compound, case, method, remark, result
gas-phase dissociation Cu(acac)(NMe3) → Cu(NMe3) + acac, acac: acetylacetonato, PBE0-D3(BJ)//ωB97X-D3(BJ), not checked against measurements, BDE(0 K) 3.94 eV
Ga2O3 in the amorphous phase, "Ga atom (bonded to 4 O; 3.87 Å from the defect) at interstitial H (charge +1; as a hydroxyl; nearest metals Ga at 2.3 Å, Ga at 2.6 Å, Ga at 2.7 Å, Ga at 2.7 Å and Ga at 2.9 Å)", r²SCAN, "not checked against measurements; a learned potential made the glass; without the cell's charged background, about 0.2 eV higher per unit of positive charge; with the core hole its sign may differ", "ΔE_B(Ga 1s, initial state) with respect to the pristine-film Ga average 0.23 eV; initial-state Ga 1s core-level binding energy shift relative to the same atom in the defect-free structure 0.06 eV"